{"compound": "CaHgSi", "space_group": "F-43m", "method": "r2SCAN+rVV10", "theoretical band gap [eV]": 0.09}
{"compound": "monoclinic Sc3HfN4", "space_group": "C2/m, #12", "method": "r²SCAN", "theoretical band gap [eV]": 0.00}
{"compound": "tetragonal FeNbO4", "space_group": "P-421m, #113", "method": "r2SCANh", "theoretical band gap [eV]": 3.08, "lab value": "FeNbO4 (phase not stated): band gap = 2.05 eV (indirect, photoelectrolysis quantum efficiency)"}
{"compound": "trigonal Mg6Se7", "space_group": "P-3m1, #164", "method": "HSE06", "theoretical band gap [eV]": 2.03}
{"compound": "NaCl-type CaSe", "method": "HSE06", "theoretical band gap [eV]": 3.00, "lab value": "band gap = 3.85 eV (NaCl structure, 2 K, indirect, X-Gamma)"}
{"compound": "orthorhombic CdZn2(CN2)3", "space_group": "F222, #22", "method": "r2SCAN+rVV10", "theoretical band gap [eV]": 2.69}
{"compound": "trigonal HgAl2Ge2O6", "space_group": "P-31m, #162", "method": "HSE06", "theoretical band gap [eV]": 2.67}
{"compound": "LiVF6", "space_group": "R-3", "method": "DD-r2SCANH", "theoretical band gap [eV]": 7.73}